First-principles data

β-silicon nitride, O–vacancy complex (ON–VN), charge +1, spin 1/2, on the N site with 3 Si at a mean 1.73 Å and the N site with 3 Si at a mean 1.74 Å, about Cs symmetry, nucleus: N with 3 Si at 1.71 to 1.75 Å, 3.6 Å from the atom with the most spin, mean of 2 alike | HSE06 (remark: this charge is never the stable one) | principal ¹⁴N hyperfine value (smallest in size): 6.41 MHz | principal ¹⁴N hyperfine value (middle in size): 6.52 MHz | principal ¹⁴N hyperfine value (largest in size): 10.1 MHz | core-polarization part of the isotropic ¹⁴N hyperfine coupling: -0.94 MHz